Calculations on monoclinic (P21/c) ZrO2 with Gd on 6.25% of the cation sites and Ta on 6.25% of the cation sites (stress-free, one quasi-random Zr28Gd2Ta2O64 cell) with DFT-LDA yield a mean static permittivity (at fixed strain) of 20.0, a lowest principal static permittivity (at fixed strain) of 16.1, a middle principal static permittivity (at fixed strain) of 20.9 and a highest principal static permittivity (at fixed strain) of 22.8.
Calculations on the anatase polymorph of TiO2 with 2 O-site vacancies and substitution of 2 Ti by Mg per 8 formula units (lowest-energy arrangement identified, zero stress, space group P21, ideal anatase setting with a ≤ b, monodomain, clamped (constant-strain) response at 0 K) with r2SCAN+rVV10 with PBEsol's Born charges and ε∞ (remark: this method missed its lab check; the anatase cell is probably only metastable; the anatase cell is partly reconstructed) yield a mean static permittivity of 18.9, a static permittivity along a of 15.8, a static permittivity along b of 18.4 and a static permittivity along c of 22.3.
Calculations on monoclinic (P21/c) ZrO2 with La on 6.25% of the cation sites and compensating vacancies on 1.56% of the O sites, with the dopants filling adjacent cation planes in turn, normal to the polar phase's b axis (stress-free, Zr30La2O63 cell) with r2SCAN meta-GGA yield a mean static permittivity (at fixed strain) of 21.2, a lowest principal static permittivity (at fixed strain) of 17.7, a middle principal static permittivity (at fixed strain) of 22.3 and a highest principal static permittivity (at fixed strain) of 23.5.
With r2SCAN+rVV10 with PBEsol's Born charges and ε∞, we obtain for rutile TiO2 with 2 Al for Ti and 1 O vacancy in 8 formula units (lowest arrangement found, (100) film at +1% biaxial strain, space group P1, the ideal rutile cell's axes, single domain at 0 K and fixed strain) (remark: this method missed its lab check; undoped rutile TiO2 comes out much too soft) a mean static permittivity of 45.2, a static permittivity normal to the film of 28.5, a static permittivity along a of 28.6, a static permittivity along b of 30.0 and a static permittivity along c of 76.9.